Formula; Symmetry; Method; Result
Cs3Pm3PaS8; R-3m, no. 166; r²SCAN+rVV10; Pa local moment (4f moments not included) 0.90 Bohr magnetons
Er3AmS6; P21/m; r2SCAN meta-GGA; Am local moment (4f moments not included) 5.93 Bohr magnetons